r²SCAN predicts that Cs2SnPbSe6 in P1 ((001) in-plane biaxial strain of +1%) (remark: doubtful) has a m_e* of 0.60 m0.
HSE06+D3(BJ) gives C2H8N4O3 in P2_1/c (at p = 1.5 GPa) a m_e* of 2.97 m0.
PBEsol predicts that strontium indate (SrIn2O4) in Ama2 (ε_biax = +1.5% in the (001) plane, all other strains zero) has a m_e* of 0.30 m0.
mTASK gives Lu2MoO6 in I-42m a m_e* of 3.69 m0.
GAM gives C12H8O2S in C2/c (at 1 GPa) a m_e* of 3.56 m0.
PBEsol predicts that B7As3Sb4 in R3 (-3.6% biaxial strain in the (0001) plane, other dimensions held) has a m_e* of 0.34 m0.
r²SCAN predicts that cesium tetrabromomanganate(II) (Cs2MnBr4) in I4/mmm (remark: not the ground state; doubtful) has a m_e* of 1.25 m0.
LDA predicts that C6H5BrN2 in P-1 (at p = 2 GPa) (remark: doubtful) has a m_e* of 4.03 m0.
r²SCAN+rVV10 predicts that Pb3In2O6 in I4/mmm has a m_e* of 0.47 m0.
LDA predicts that CBr4N2S3 in Pna2_1 (at p = 2 GPa) has a m_e* of 3.59 m0.
r²SCAN predicts that beta-magnesium molybdate has a m_e* of 3.38 m0.
HISS+SOC predicts that Cs2K4I5Br in Amm2 (+1.8% shear strain between [001] and [010]) has a m_e* of 0.37 m0.
r²SCAN predicts that Mg2MoO4 in C2/c has a m_e* of 1.36 m0.
r²SCAN gives hexagonal zinc telluride in P6_3mc (ε_biax = -2.4% in the (10-10) plane, all other strains zero) a m_e* of 0.20 m0. Measurements on unstrained ZnTe (F-43m) find an electron mass of 0.12 m_e (weighted average over directions).
r²SCAN predicts that Zr3Pt4P4 in I-42m has a m_e* of 0.25 m0.
HSE06+D3(BJ) predicts that C11H12FIN4O3 in P1 (at 0.5 GPa) has a m_e* of 1.67 m0.
r²SCAN+D3(BJ) predicts that C10H34N4Li2O22P4 in P-1 (remark: doubtful) has a m_e* of 8.66 m0.
r²SCAN+rVV10 predicts that C4H8Cl2N8Zn in P2_1/c (at p = 6 GPa) has a m_e* of 1.92 m0.
mTASK predicts that NaMg2AlSeS3 in Cm ((010) in-plane biaxial strain of -2%) has a m_e* of 0.48 m0.
rVV10 gives β-tin monoselenide in Cmcm ((001) in-plane biaxial strain of +3%) a m_e* of 0.10 m0.
rev-vdW-DF2 gives dimorphite (tetraarsenic trisulfide) (at p = 1 GPa) a m_e* of 0.74 m0.
r²SCAN predicts that Cs2HgSe2 in C2/m has a m_e* of 0.41 m0.
r²SCAN+rVV10 predicts that HfTeSe4 in P2/m has a m_e* of 0.19 m0.
LDA predicts that SnGeO4 in Cmmm has a m_e* of 0.19 m0.